Calculated properties

r2SCAN molecular dynamics gives one impact of a neutral 15 eV He atom on pristine W(100) (incident along the normal, on a line that passes 0.42 Å from W at the top and 1.76 Å from W 1.5 Å below the top, slab at 0 K) (remark: one trajectory, not a mean) a greatest depth of the He (below the host's highest atom, negative above it) of -0.99 Å, a closest approach of the projectile to any W atom of 1.12 Å and a greatest recoil energy of any of the slab's W atoms of 0.93 eV.